Calculations on mercury iodide (HgI) in No. 216 (at 0.5 GPa) with r2SCAN+D3(BJ) yield a density of states within about 0.2 eV of the Fermi level of 0.796 states/eV per atom, a mean Fermi velocity of 3.706 10⁵ m/s and an enthalpy relative to the I4/mmm structure of 437.3 meV/atom.
Calculations on NbWCo6 in P-3m1 (on the lattice of NbWIr6) with DFT (PBEsol) yield a mean distance to the nearest neighbour of 2.655 Å and a mean distance from the Co site to its 12 nearest neighbours of 2.732 Å.
Calculations on Au5Zn in P-62m (-1.5% uniaxial strain along [0001]) with DFT (r2SCAN) yield a mean transverse strain of 0.702 %.
With DFT (r2SCAN), we obtain for RbCuMnTe2 in I-4m2 (remark: doubtful) a hole mass (harmonic mean over directions) of 0.454 m_e.
Calculations on magnesium cadmium selenide (MgCd2Se3) in No. 156 with DFT (r2SCAN) yield a mean electron mass of 0.14 m_e.
With hybrid DFT (HSE06), we obtain for MoCu8 intermetallic in No. 139 a calculated band gap of 0.0 eV.
With hybrid DFT (HSE06), we obtain for Pt2NiAl3 intermetallic in No. 115 (remark: doubtful: it includes the strain energy of another functional's geometry) an energy of formation of -0.7 eV/atom.
With DFT-LDA, we obtain for potassium lanthanum yttrium oxide (K2LaYO4) in No. 10 a calculated band gap of 3.5 eV.